{"compound": "α-cristobalite SiO2(101) with 4.9 single silanols per nm²", "system": "surface O atom (bonded to Si, and to W of the adsorbate; 0.3 Å below the adsorbate-free surface's top heavy atom) beside the adsorbed product of the step O-WCl4* + AlMe3 → O-WMeCl3* + AlMe2Cl (earlier: WCl5 binds at O-H and loses Cl as HCl), coverage 0.61 per nm²", "method": "r²SCAN ΔSCF on r²SCAN+rVV10 geometries", "remark": "its lab check passed, but had no case like this; the product may have lower forms", "O 1s core-level binding energy (CLBE, from the surface's pre-adsorption vacuum level, aligned to one measured peak) [eV]": 537.81, "ΔBE(O 1s) vs. the substrate peak [eV]": -0.16, "initial-state contribution to the substrate-referenced oxygen 1s binding-energy shift [eV]": 0.90, "ΔBE_final(O 1s) vs. substrate peak [eV]": -1.06}